| compound | symmetry | theory | density-of-states mass of conduction electrons [m0] | N_c at 300 K [per cm³] | energy separation to the next conduction band [eV] | hole eff. mass [m0] | hole DOS mass m_dh [m0] | N_V (300 K) [per cm³] |
|---|---|---|---|---|---|---|---|---|
| Cs2LiAg3F12 | R-3, rhombohedral | DFT (r2SCAN) | 23 | 2.8e+21 | 0.00 | 5.3 | 5.5 | 3.2e+20 |
| La(SH)S | P21/m | DFT (r2SCAN) | 2.8 | 1.2e+20 | 0.49 | 0.85 | 1.8 | 6e+19 |